Calculations on MnCoNi (11-20) (P3m1, trigonal) (3.6 Å thick film) with DFT (PBEsol) yield a mean nearest-neighbour distance of 2.360 Å, a film thickness measured between the outermost atomic centers of 3.054 Å and a shortest interatomic distance d_min of 2.225 Å.
Calculations on the (010) surface of RbInBr4 (P21/c) (3.6 Å film) with DFT (PBEsol) yield a mean nearest-neighbour distance of 2.706 Å, a film thickness measured between the outermost atomic centers of 2.209 Å and a shortest interatomic distance d_min of 2.570 Å.